## Si(CH$_3$)$_3$(OC(CF$_3$)(CHC(CF$_3$)(O))) adsorbed on the Ir(111) surface
RPBE//rev-vdW-DF2 results
remark: the same calculation in rev-vdW-DF2 missed its lab check
adsorption energy (negative if bound): 0.73 eV
formation energy (against CH4(g), SiH4(g), H2O(g), HF(g) and H2(g)): 12.83 eV